Computed values

- Sn1 V6 Zn1 [Pm$\bar{3}$]: r²SCAN mass density 6.81 g/cm³, energy above the convex hull of competing phases 40 meV atom⁻¹, cohesion energy 4.15 eV/atom, density of states at the Fermi level 0.56 per eV per atom
- CuFe3O6 [Ia-3], (100) surface: r2SCAN+U valence band maximum below the vacuum level 6.63 eV
- C8 Cr1 Ti7 [Fm$\bar{3}$m], double counting: fixed, bands: r2scan, kelvin: 600: r2SCAN+DMFT at 600 K with a fixed double counting, paramagnetic DMFT bandgap E$_g$ in the PM phase 0.0 eV, largest screened local moment along one axis from paramagnetic DMFT 1.00 μB, highest DMFT-calculated instantaneous local moment along the quantization axis 2.08 μB
- Na1 Sn1 Y1 [P4/nmm]: HSE06 calculated energy gap 0.00 eV
- Be4 Ni1 O5 [Pmn2$_1$]: r²SCAN modulus of rigidity (G) 124 GPa, Young's modulus of elasticity 311 GPa
- O5 W1 Zn3 [P$\bar{6}$2m]: r²SCAN average volume per atom 12.4 Å³/atom
- S6 Si2 Zr1 [C2/c]: r2SCAN+rVV10 mass density 2.17 g/cm³, energy above the convex hull of competing phases 107 meV atom⁻¹, cohesion energy 4.78 eV/atom
- Y2ZrGeSe6 [Pnnm]: r2SCAN+rVV10 mass density 5.68 g/cm³, energy above the convex hull of competing phases 64 meV atom⁻¹, cohesion energy 5.05 eV/atom
- Al2 Te3 [C2/m]: r2SCAN+rVV10 average volume per atom 33.2 Å³/atom
- Ba6 F14 Mg1 [R$\bar{3}$]: r²SCAN mass density 4.78 g/cm³, energy above the convex hull of competing phases 83 meV atom⁻¹, cohesion energy 5.30 eV/atom
- Cd5 F2 H7 Mn1 O11 (10$\bar{1}$0) surface [P3m1], no spin: r2SCAN+rVV10 (remark: perhaps lowered by a distortion) γ$_{surf}$ 0.41 J/m^2
- Co1 Mn1 Te2 [P$\bar{4}$m2]: HSE06 calculated energy gap 0.26 eV
- H4 Mn1 V1 [P4/mmm]: r²SCAN E$_f$ -0.17 eV/atom
- Bi2 Mg4 O9 [P$\bar{3}$c1]: r²SCAN average volume per atom 11.5 Å³/atom
- C1 Fe2 Si1 Y1 [Cmcm], double counting: fixed, bands: r2scan, kelvin: 600: r2SCAN+DMFT at 600 K with a fixed double counting, paramagnetic DMFT bandgap E$_g$ in the PM phase 0.0 eV [experiment: C1 Fe2 Si1 Y1 (Cmcm): band gap 0 eV (a metal, no gap)]
- RuWO5 [P21]: r2SCAN+rVV10 average volume per atom 11.2 Å³/atom
- FeNbO2F4 [C2/c]: r2SCAN+U+rVV10 largest local moment 4.04 μB, saturation magnetisation μ_0M_s 0.00 T, ferromagnetic stabilization energy relative to the lowest competing magnetic order -69 meV per magnetic atom
- Ga1 Ge1 Mn2 Ni6 [R$\bar{3}$m]: revTPSS average volume per atom 11.1 Å³/atom
- Be11 C1 N6 [R3]: HSE06 calculated minimum direct energy gap 4.65 eV
- Al2 Mo4 O9 [P$\bar{3}$c1]: r2SCAN+U calculated minimum direct energy gap 3.81 eV
- As1 K1 Mn1 [P4/nmm]: r2SCAN+rVV10 average volume per atom 24.2 Å³/atom
- SrLa2ZnO5 [P4/ncc]: r²SCAN mass density 6.26 g/cm³, energy above the convex hull of competing phases 28 meV atom⁻¹, cohesion energy 5.86 eV/atom
- B4 Fe2 V1 [Immm]: r²SCAN average volume per atom 8.0 Å³/atom
- Mn1 Rh3 Zr4 [Im$\bar{3}$m]: r²SCAN mass density 8.76 g/cm³, energy above the convex hull of competing phases 94 meV atom⁻¹, cohesion energy 5.88 eV/atom, density of states at the Fermi level 0.60 per eV per atom